DFT results

At the PET-OMat-S (machine-learned potential) level, orthorhombic Li5CdCu4 (Cmmm) shows a formation energy of -0.07 eV/atom. According to rVV10, monoclinic V3IrPt2 (C2/m) (remark: doubtful: it includes the strain energy of another functional's geometry) has a formation energy of -0.50 eV/atom. According to LDA, cubic BaCu2 (Fd-3m) has a formation energy of 0.14 eV/atom. According to GGA-PBEsol, BaTaO3 (Pm-3m) has a formation energy of -2.99 eV/atom. According to LDA, rhombohedral ordered Ga0.75Al0.25As0.75P0.25 (R3m) (remark: doubtful: it includes the strain energy of another functional's geometry) has a formation energy of -0.37 eV/atom. According to GGA-PBEsol, monoclinic ordered Sn0.25Si0.75 (C2/m) has a formation energy of 0.12 eV/atom. At the GGA-PBEsol level, hexagonal ZrCuGa (P-6m2) shows a formation energy of -0.50 eV/atom. At the WC level, rhombohedral GaRhF6 (R-3) shows a formation energy of -1.99 eV/atom. At the SOGGA level, trigonal Hg2Cd4S3Se3 (P3m1) shows a formation energy of -0.41 eV/atom. According to LDA, WMo2Ni (I4/mmm) (remark: doubtful: it includes the strain energy of another functional's geometry) has a formation energy of 0.22 eV/atom. According to LDA, hexagonal WNi2Al (P63/mmc) (remark: doubtful: it includes the strain energy of another functional's geometry) has a formation energy of -0.21 eV/atom. At the SCAN+rVV10 level, tetragonal CaAgGaAl2 (I4mm) shows a formation energy of -0.44 eV/atom. At the PET-OMat-S (machine-learned potential) level, tetragonal In2PdNi (P4/mmm) shows a formation energy of -0.27 eV/atom. According to GGA-PBEsol, Ta3W2N5 (P-6m2) has a formation energy of -0.89 eV/atom. According to rMS-RPBEl, tetragonal Sc2FePd (P4/mmm) has a formation energy of -0.52 eV/atom. At the vdW-DF2 level, Ge2TiNbO6 (R3) shows a formation energy of -2.44 eV/atom. At the HSE level, rhombohedral YPdAg4 (R3m) shows a formation energy of -0.33 eV/atom. At the r2SCAN+D4 level, orthorhombic GaAlTe2Se (Cmc21) (remark: doubtful: it includes the strain energy of another functional's geometry) shows a formation energy of -0.55 eV/atom. According to SCAN+rVV10, tetragonal RuO2 (P42/mnm) has a formation energy of -1.29 eV/atom. Experimentally, it has a formation enthalpy of -72.8 kcal/mol, or -1.05 eV/atom (298 K). At the HSE level, orthorhombic Ca2Zn2Al (Immm) shows a formation energy of -0.27 eV/atom. According to PET-OMAD-S (machine-learned potential), InAl4P5 (R3m) has a formation energy of -0.48 eV/atom. At the r²SCAN level, rhombohedral TiTaC (R3m) shows a formation energy of -0.69 eV/atom. According to MS2, Ca4AsBiO (I4mm) (remark: doubtful: it includes the strain energy of another functional's geometry) has a formation energy of -1.67 eV/atom. At the SevenNet-l3i5 (machine-learned potential) level, orthorhombic In5As3S3 (Pmm2) shows a formation energy of -0.36 eV/atom.